Computed values

Crystal	Theory	Remark	Result	experiment
RhO2 on ZnO(000-1)	r2SCAN with HSE06 band edges	this method failed its lab check	electron Schottky barrier -0.01 eV; hole Schottky barrier 2.51 eV	-
amorphous Y1O1.09N0.27 on 4H-SiC	r2SCAN with hybrid band edges	a learned potential made the glass; this method failed a lab check: barrier for electrons	conduction band offset (CBO, Y1O1.09N0.27 minus 4H-SiC) -0.317 eV	-
Gd2BiO2 (101) deposited on PdSi (011)	r2SCAN+rVV10	-	ideal work of separation (W_sep) 1.68 J/m^2; smallest cross-interface atomic separation 1.69 angstrom; contact potential difference (CPD) -2.55 eV	-
TiRu (111) deposited on Bi2Te2Se (0001)	r2SCAN+rVV10	this method failed a lab check: work of separation	ideal work of separation (W_sep) 2.48 J/m^2	-
CoSn2/α-Ga2O3 (0001) interface	r2SCAN with HSE06 band edges	this method failed its lab check	electron Schottky barrier 1.29 eV; hole Schottky barrier 3.34 eV	-
cubic GaN (111)B/SiC (111)A (F-43m), lattice match 4	r2SCAN+rVV10	not checked against measurements	valence band step from SiC to GaN -1.20 eV; conduction band step from SiC to GaN -0.73 eV	the interface of GaN with SiC: valence band offset = 0.48 eV (in size, (0001) face, type II, capacitance-voltage); the interface of SiC with GaN: conduction band offset = 0.62 eV (in size, on 6H-SiC, type-II)
interface of In0.5625Al0.4375As with InAs0.125P0.875, strained to InP (001)	HSE06 + SOC	-	conduction band step from In0.5625Al0.4375As to InAs0.125P0.875 -0.206 eV; valence band step from InAs0.125P0.875 to In0.5625Al0.4375As 0.147 eV; calculated bandgap of In0.5625Al0.4375As 1.293 eV; calculated bandgap of InAs0.125P0.875 1.234 eV	-
ZrSi2 (010) deposited on IrAs3 (100)	r2SCAN+rVV10	-	smallest cross-interface atomic separation 2.32 angstrom; interfacial dipole -1.63 eV	-
InGa3N4 (010) [wurtzite (11-20)]/AlGaN2 (100) [wurtzite (11-20)]	r2SCAN+rVV10 with HSE06 band edges	-	valence band step from AlGaN2 to InGa3N4 0.69 eV; conduction band step from AlGaN2 to InGa3N4 -1.51 eV	-
monolayer h-BN on Td-MoTe2	r2SCAN+rVV10	-	unrelaxed interfacial cleavage energy 0.257 J/m^2; vertical separation dz at the interface 3.502 angstrom; WF of the contact 4.698 eV; vacuum level shift on adding the 2D layer -0.188 eV	-
I-42m Cu2CdGeTe4(001) on P21/m HfS3(001)	r2SCAN+rVV10 with HSE06 band edges	-	valence band step from HfS3 to Cu2CdGeTe4 1.55 eV; conduction band step from HfS3 to Cu2CdGeTe4 0.13 eV	-
Nb3Si2 (111) deposited on CuSbS2 (100)	r2SCAN+rVV10	this method failed a lab check: work of separation	ideal work of separation (W_sep) 2.48 J/m^2	-
HfSi2 (010) on a HfO2 (010) (Pbca) substrate	r2SCAN+rVV10 with HSE06 band edges	this method failed a lab check: a barrier's change between two metals on one substrate	electron Schottky barrier 1.54 eV; hole Schottky barrier 4.47 eV	-
interface between a-Al0.5Ga0.5O0.91N0.39 and 1L WS2	r2SCAN with hybrid band edges	a learned potential made the glass; this method failed its lab check	conduction band offset (CBO, Al0.5Ga0.5O0.91N0.39 minus WS2) 0.538 eV; valence band offset (VBO, barrier for holes from WS2 into Al0.5Ga0.5O0.91N0.39) 1.65 eV	-
ScPO4 (100) with an Y (0001) overlayer	r2SCAN+rVV10 with HSE06 band edges	-	electron Schottky barrier 1.10 eV	-
NbIr (110) on a cubic GeTe (110) substrate	r2SCAN+rVV10 with HSE06 band edges	this method failed a lab check: a barrier's change between two metals on one substrate	electron Schottky barrier 0.22 eV; hole Schottky barrier 0.06 eV	-